formula & case & theory & remark & result \\
\hline
ligand exchange reaction [Al(H2O)6]³⁺ + NCS⁻ → [Al(NCS)(H2O)5]²⁺ + H2O in water & ligand, in any protonation state: thiocyanate & ωB97M-V/SMD//B3LYP-D4 with 12 explicit outer waters & this method missed its lab check; the method's mean absolute error on like measurements is 1.8 log units & log10 of the binding constant at 25 °C 0.4; standard Gibbs energy of reaction at 25 °C -2.2 kJ/mol \\
ligand substitution [In(NO3)(H2O)5]²⁺ + NO3⁻ ⇄ [In(NO3)2(H2O)4]⁺ + H2O in aqueous medium & ligand, in any protonation state: nitrate & LC-ωPBE-D3(BJ)/SMD//B3LYP-D4 with no outer waters & the same calculation in ωB97M-V/SMD missed its lab check; the method's mean absolute error on like measurements is 8.8 log units & log10 of the binding constant at 25 °C 0.8 \\
ligand substitution [Al(H3SiO4)(H2O)5]²⁺ + H3SiO4⁻ ⇄ [Al(H3SiO4)2(H2O)4]⁺ + H2O in aqueous medium & ligand, in any protonation state: silicate & PBE0-D3(BJ)/SMD//B3LYP-D4 with 12 explicit outer waters & the same calculation in ωB97M-V/SMD missed its lab check; the method's mean absolute error on like measurements is 2.2 log units & log10 of the binding constant at 25 °C 4.4 \\
reaction of [Zn(H2O)6]²⁺ with C6H5O3⁻ in water to give [Zn(C6H5O3)(H2O)4]⁺ and 2 H2O & ligand, in any protonation state: maltolate & PBE0-D3(BJ)/SMD//B3LYP-D4 with no outer waters & the same calculation in ωB97M-V/SMD missed its lab check; the method's mean absolute error on like measurements is 8.8 log units & log10 of the binding constant at 25 °C 14.7 \\
aqueous equilibrium [Ni(H2O)6]²⁺ + P2O7⁴⁻ ⇌ [Ni(P2O7)(H2O)4]²⁻ + 2 H2O & ligand, in any protonation state: pyrophosphate & PBE0-D3(BJ)/SMD//B3LYP-D4 with no outer waters & the same calculation in ωB97M-V/SMD missed its lab check; the method's mean absolute error on like measurements is 8.8 log units & log10 of the binding constant at 25 °C 29.6 \\
complexation reaction [Sc(H2O)7]³⁺ + C2H6O7P2²⁻ = [Sc(C2H6O7P2)(H2O)5]⁺ + 2 H2O in water & ligand, in any protonation state: 1-hydroxyethane-1,1-diphosphonate & ωB97M-V/SMD//B3LYP-D4 with no outer waters & this method missed its lab check; the method's mean absolute error on like measurements is 8.1 log units & log10 of the binding constant at 25 °C 21.7; standard Gibbs energy of reaction at 25 °C -123.9 kJ/mol \\
the aqueous equilibrium [Fe(H2O)6]²⁺ + C4H4O6²⁻ ⇌ [Fe(C4H4O6)(H2O)3] + 3 H2O & ligand, in any protonation state: L-tartrate & ωB97M-V/C-PCM//B3LYP-D4 with no outer waters & the same calculation in ωB97M-V/SMD missed its lab check & log10 of the binding constant at 25 °C 15.1 \\
the aqueous equilibrium [SnCl(H2O)3]⁺ + Cl⁻ ⇌ [SnCl2(H2O)2] + H2O & - & ωB97M-V/SMD//B3LYP-D4 with no outer waters & this method missed its lab check; the method's mean absolute error on like measurements is 8.1 log units & log10 of the binding constant at 25 °C 9.6; standard Gibbs energy of reaction at 25 °C -54.6 kJ/mol \\